Calculated properties

Calculations on GeSi3 (P3m1) (-1.5% uniaxial strain along [0001]) with GGA-PBE yield a conduction-band effective mass of 0.28 m_e.

With PW91, we obtain for β-Sn (I41/amd) (at 6 GPa) a density of states within about 0.2 eV of the Fermi energy of 0.447 states/eV per atom, an average Fermi velocity of 13.33 10⁵ m/s, an intraband plasma frequency ωp (isotropic average) of 9.398 eV, an unscreened plasma energy in the basal plane of 9.663 eV, a Drude plasma energy ħω_p along the c axis of 8.844 eV and a ρ × λ (directional average) of 8.133 10⁻¹⁶ Ω m².

With PET-MAD-S 1.6 (machine-learned potential), we obtain for TaTiMo2 (Fm-3m) a G_Hill of 47.33 GPa, a modulus of elasticity (Hill average) of 130.1 GPa, an elastic tensor component C11 of 251.9 GPa, an elastic tensor component C12 of 133.8 GPa, an elastic tensor component C44 of 40.81 GPa and a Poisson's ratio from the Hill-averaged bulk and shear moduli of 0.375.

With r2SCAN meta-GGA, we obtain for rock-salt YSb (remark: without LO-TO splitting) a highest optical phonon frequency at Γ of 159 cm^-1.

Calculations on Cs2PdC2 (P-3m1) with GGA-PBEsol yield a G_Hill of 13.13 GPa, a modulus of elasticity (Hill average) of 34.78 GPa, an elastic tensor component C11 of 33.67 GPa, an elastic tensor component C12 of 17.99 GPa and an elastic tensor component C13 of 10.19 GPa.

Calculations on CuIr (P-6m2) with DFT-LDA (remark: without LO-TO splitting) yield a highest optical phonon frequency at Γ of 257 cm^-1.

With GGA-PBEsol, we obtain for calcite CaCO3 a B0 of 81 GPa. As measured, it has a bulk modulus of 70.2 GPa (calcite, isotropic polycrystalline average).

Calculations on L21 TiCu2In with PET-OMAD-S (machine-learned potential) yield a G_Hill of 43.70 GPa, a modulus of elasticity (Hill average) of 117.4 GPa, an elastic tensor component C11 of 148.5 GPa, an elastic tensor component C12 of 113.2 GPa, an elastic tensor component C44 of 78.76 GPa and a Poisson's ratio from the Hill-averaged bulk and shear moduli of 0.343.

Calculations on bcc Ta (at 16 GPa) with PET-OMAD-S (machine-learned potential) yield a B0 of 235 GPa. Measurements on Ta (bcc, Im-3m) at ambient pressure find a bulk modulus of 200 GPa.

Calculations on SrPb3Se4 (Pm-3m) with HSE06@PBE yield a computed electronic band gap of 0.75 eV.

Calculations on CdPbSe2 (P-4m2) with GGA-PBEsol yield a conduction-band effective mass of 0.29 m_e.

Calculations on Y2ZnCu (Fm-3m) with PET-OMAD-S (machine-learned potential) yield a G_Hill of 31.62 GPa, a modulus of elasticity (Hill average) of 81.94 GPa, a Γ-point frequency of the computational cell's topmost phonon branch of 160.4 cm^-1, a ΔE_mix vs. Pm-3m YZn and Pm-3m YCu of 12.00 meV per atom, a Poisson's ratio from the Hill-averaged bulk and shear moduli of 0.296 and a longitudinal acoustic velocity (polycrystalline average) of 4.240 km/s.